DFT results

Formula	Space group	System	Method	Remark	Result
Pt3AuZn2	P4/mmm	neutral Pt vacancy (next to 4 Pt and 8 Zn), 24-atom cell	GGA-PBEsol	-	electronic DOS in a window of about ±0.4 eV centered on the Fermi energy 0.344 states/eV per atom
Cs2NaVO4	P21/m	(010) surface, 9.2 Å film	r²SCAN	-	EA 1.35 eV
(010)-oriented Ca2YAu2AgIn3 surface	Amm2	film 20.3 angstroms in thickness	GGA-PBEsol	-	surface energy per unit area 1.04 J/m^2
Y3AlN	Pm-3m	-	r²SCAN	-	theoretical Eg 0.00 eV
(001)-oriented Ba2P surface	Fd-3m	film 6.6 angstroms in thickness	GGA-PBEsol	-	vacuum work function 2.33 eV
Ti2TaMo6	C2/m	(010) surface, 13.2 Å film	r²SCAN	-	electronic DOS in a window of about ±0.2 eV centered on the Fermi energy 0.888 states/eV per atom
Pd3S4	Fd-3m	neutral S-on-Pd antisite defect (6-fold site), supercell size: 56 atoms	r²SCAN	-	electronic DOS in a window of about ±0.4 eV centered on the Fermi energy 0.439 states/eV per atom
La2Pd3Ga4Sn	P-4m2	neutral H in an interstitial position, supercell size: 30 atoms	r²SCAN	-	largest displacement magnitude among host-lattice atoms 0.213 Å
(010)-oriented Sr2HfTe4 surface	Pbam	film 13.1 angstroms in thickness	r²SCAN	-	E_vac − E_VBM 4.67 eV
Cs6P2Se5S	Cm	-	WC	doubtful: it includes the strain energy of another functional's geometry	heat of formation -1.04 eV per atom
Co3N	P6322	Ge substituting for Co, 1 in 18	PET-OMat-S (machine-learned potential)	-	substitution energy E_sub 0.69 eV
manganese diboride	P6/mmm	Ga dopant on a Mn site, 1/8 substitution	GGA-PBEsol	not the ground state	lattice parameter along the a axis 2.973 Å; lattice parameter c 2.958 Å; avg. dopant–NN distance (12 neighbors) 2.284 Å; atomic volume change ΔΩ/Ω0 2.936 %
VCrFeSi	F-43m	(110) surface, 8.0 Å film	r²SCAN	doubtful	magnetic moment 0.58 μB per atom
LaVN2	P3121	-	PET-OMat-S (machine-learned potential)	-	elastic modulus C44 57.67 GPa; Poisson's ratio from the Hill-averaged bulk and shear moduli 0.308; longitudinal acoustic velocity (polycrystalline average) 5.801 km/s; polycrystalline transverse sound velocity 3.055 km/s; θD from elastic constants 412.2 K
Hf3S3Se2Te	-	neutral S-on-Se antisite (site 1 of 2) in a sheet, 27-atom cell, from the pure elements	PET-OMAD-S (machine-learned potential)	-	energy of formation -0.45 eV
AsSeCl	P3m1	free-standing 2D crystal, 2-layer-thick film	HSE06+D3(BJ)	-	theoretical Eg 0.99 eV